First-principles data

| compound | space group | case | method | result |
|---|---|---|---|---|
| Ge3Sc2Si3 | C2/m, no. 12 | - | DFT-r2SCAN | Debye temperature (elastic) 478.9 K |
| C4CaO4 | I4_1/amd, no. 141 | neutral vacancy on the O sublattice, 36-atom host supercell, chemical potentials taken from the elemental phases | DFT-HSE06 | formation enthalpy 4.54 eV |